TiNbCSi (space group R3m, #160) by r²SCAN → density 5.520 g/cm³, mean distance to the nearest neighbour 2.286 Å, lattice constant a 3.078 Å, lattice constant c 19.89 Å, mean distance from the Nb site to its 3 nearest neighbours 2.192 Å
HfGe3O8 (space group P-1, #2), P-1 order with 41% unlike pairs by HSE → density 7.379 g/cm³, mean distance to the nearest neighbour 1.860 Å, lattice constant a 6.497 Å, lattice constant b 6.779 Å, lattice constant c 6.983 Å
Ga2Mn3NbC2 (space group P3m1, #156), spins alternating (11-20) planes by GGA-PBEsol → density 7.528 g/cm³, mean distance to the nearest neighbour 2.129 Å
Cu3FeC6N6 (space group P-31m, #162) by GGA-PBEsol → density 2.600 g/cm³, mean distance to the nearest neighbour 1.331 Å, shortest distance from Fe to its first shell of neighbours 1.858 Å, longest distance from Fe to its first shell of neighbours 1.858 Å
Ag5HCl4 (space group I4/mmm, #139) by GGA-PBEsol → density 6.087 g/cm³, mean distance to the nearest neighbour 2.359 Å, lattice constant a 3.679 Å, lattice constant c 27.50 Å, mean distance from the Ag site to its 6 nearest neighbours 2.662 Å
ordered CuCdS0.5Se1.5 (space group Cmmm, #65) by r²SCAN → density 6.547 g/cm³, mean distance to the nearest neighbour 2.658 Å, lattice constant a 7.685 Å, lattice constant b 10.70 Å, lattice constant c 3.829 Å, mean distance from the Cd site to its 6 nearest neighbours 2.701 Å
ZrBaS4 (space group C2/c, #15) by HSE → density 3.272 g/cm³, mean distance to the nearest neighbour 2.393 Å, lattice constant a 7.110 Å, lattice constant b 17.88 Å, lattice constant c 5.719 Å, β of the conventional cell 94.85 °
AlNiCo2 (space group P4/mmm, #123) by GGA-PBEsol → density 7.703 g/cm³, mean distance to the nearest neighbour 2.438 Å, lattice constant a 3.448 Å, lattice constant c 3.690 Å, mean distance from the Ni site to its 12 nearest neighbours 2.496 Å
Al2Cu3Mn (space group Cmmm, #65), at 8 GPa by GGA-PBEsol → density 6.983 g/cm³, mean distance to the nearest neighbour 2.526 Å, mean distance from the Cu site to its first shell of neighbours 2.671 Å
Mn2ZnGeO6 (space group R3, #146) by r²SCAN → density 5.689 g/cm³, mean distance to the nearest neighbour 1.913 Å, lattice constant a 4.987 Å, lattice constant c 13.98 Å, mean distance from the Zn site to its 6 nearest neighbours 2.158 Å
ZnLi3 (space group Fm-3m, #225) by GGA-PBEsol → density 2.256 g/cm³, mean distance to the nearest neighbour 2.741 Å, lattice constant a 6.331 Å, mean distance from the Zn site to its 8 nearest neighbours 2.741 Å
PdCoTi6 (space group I4/mmm, #139) by r²SCAN → density 6.030 g/cm³, mean distance to the nearest neighbour 2.690 Å, lattice constant a 4.313 Å, lattice constant c 13.40 Å, mean distance from the Pd site to its 8 nearest neighbours 2.655 Å
MgGaF5 (space group C2/c) by r²SCAN → density 3.835 g/cm³, mean distance to the nearest neighbour 1.880 Å, lattice constant a 8.344 Å, lattice constant b 6.006 Å, lattice constant c 7.280 Å, β of the conventional cell 116.2 °
SnCd4Te5 (space group R-3m, #166) by r²SCAN → density 6.950 g/cm³, mean distance to the nearest neighbour 3.039 Å, lattice constant a 4.335 Å, lattice constant c 53.15 Å, mean distance from the Te site to its 6 nearest neighbours 3.067 Å
Sn6V2Nb (space group C222, #21) by r²SCAN → density 8.229 g/cm³, mean distance to the nearest neighbour 2.903 Å, lattice constant a 5.331 Å, lattice constant b 9.200 Å, lattice constant c 7.464 Å, mean distance from the Sn site to its first shell of neighbours 3.146 Å
Np3Se4 (space group I-43d, #220), +1.2% uniaxial strain along [001] by GGA-PBEsol → density 10.86 g/cm³, mean distance to the nearest neighbour 2.882 Å, shortest distance from Se to its first shell of neighbours 2.878 Å, longest distance from Se to its first shell of neighbours 3.269 Å, mean transverse strain -0.263 %
In4SnSe7 (space group P-3m1, #164) by rev-vdW-DF2 (remark: doubtful) → density 6.055 g/cm³, lattice constant c 21.97 Å
BiSnSe3 (space group R-3, #148) by HSE06+D3 → density 6.286 g/cm³, mean distance to the nearest neighbour 2.629 Å, lattice constant a 7.021 Å, lattice constant c 20.96 Å, mean distance from the Sn site to its 4 nearest neighbours 2.588 Å
CoFeBa2O6 (space group Fm-3m, #225) by GGA-PBEsol → density 6.891 g/cm³, mean distance to the nearest neighbour 2.090 Å, lattice constant a 7.764 Å, mean distance from the Fe site to its 6 nearest neighbours 1.921 Å
BiI3-type FeCl3 by r²SCAN+rVV10 (remark: not the ground state) → density 2.965 g/cm³, mean distance to the nearest neighbour 2.379 Å, lattice constant a 6.033 Å, lattice constant c 17.29 Å, mean distance from the Fe site to its 6 nearest neighbours 2.379 Å [measured: density 2.9 g/cm³ (given as specific gravity), a = 6.065 Å (BiI3 type)]
Zr2Y2S7 (space group C2/m, #12) by HSE → density 3.096 g/cm³, mean distance to the nearest neighbour 2.480 Å, lattice constant a 8.057 Å, lattice constant b 11.69 Å, lattice constant c 6.719 Å, β of the conventional cell 97.59 °
TiW2Al6 (space group C222) by r²SCAN → density 6.840 g/cm³, mean distance to the nearest neighbour 2.623 Å, lattice constant a 4.884 Å, lattice constant b 8.436 Å, lattice constant c 6.804 Å, mean distance from the Ti site to its 10 nearest neighbours 2.776 Å
ZnPb5STe5 (space group P3m1, #156) by r²SCAN → density 6.026 g/cm³, mean distance to the nearest neighbour 2.903 Å, lattice constant a 4.374 Å, lattice constant c 29.46 Å, mean distance from the Pb site to its 4 nearest neighbours 3.137 Å
Al2Pd2AgNi (space group P3m1, #156) by GGA-PBEsol → density 8.612 g/cm³, mean distance to the nearest neighbour 2.535 Å, lattice constant a 4.220 Å, lattice constant c 5.419 Å, mean distance from the Al site to its 14 nearest neighbours 2.811 Å
Cu2Ni3Pt (space group P-3m1, #164) by r²SCAN → density 11.76 g/cm³, mean distance to the nearest neighbour 2.519 Å, lattice constant a 5.092 Å, lattice constant c 6.266 Å, mean distance from the Pt site to its 12 nearest neighbours 2.558 Å
BiCdBaNa (space group P4/nmm, #129) by GGA-PBEsol → density 6.204 g/cm³, mean distance to the nearest neighbour 3.447 Å, lattice constant a 5.551 Å, lattice constant c 8.370 Å, mean distance from the Bi site to its 8 nearest neighbours 3.457 Å
ordered Y3RhAl2.5Ga0.5Ge2 (space group Amm2, #38) by r²SCAN → density 5.801 g/cm³, mean distance to the nearest neighbour 2.738 Å, lattice constant a 8.451 Å, lattice constant b 12.01 Å, lattice constant c 6.961 Å, mean distance from the Ga site to its 12 nearest neighbours 2.994 Å
Cu2MoHf5 (space group I4/mmm, #139) by r²SCAN → density 12.55 g/cm³, mean distance to the nearest neighbour 2.837 Å, lattice constant a 4.556 Å, lattice constant c 14.22 Å, mean distance from the Hf site to its 14 nearest neighbours 3.087 Å
PbFeBa2O6 (space group Fm-3m, #225) by GGA-PBEsol (remark: not the ground state) → density 7.688 g/cm³, lattice constant a 8.181 Å, mean distance from the Ba site to its 8 nearest neighbours 2.897 Å
Ni15Pt (space group P-6m2, #187) by r²SCAN → density 10.20 g/cm³, mean distance to the nearest neighbour 2.465 Å, lattice constant a 4.961 Å, lattice constant c 8.215 Å, mean distance from the Ni site to its 12 nearest neighbours 2.491 Å
ordered Ga0.5In0.5Bi (space group Ama2, #40) by GGA-PBEsol → density 7.227 g/cm³, mean distance to the nearest neighbour 2.778 Å, lattice constant a 9.303 Å, lattice constant b 9.205 Å, lattice constant c 12.93 Å, mean distance from the In site to its 4 nearest neighbours 2.890 Å
Al3Ni2Ru4Ti3 (space group P-3m1, #164), P-3m1 order with 33% unlike pairs by r²SCAN → density 7.657 g/cm³, mean distance to the nearest neighbour 2.561 Å, lattice constant a 4.241 Å, lattice constant c 10.39 Å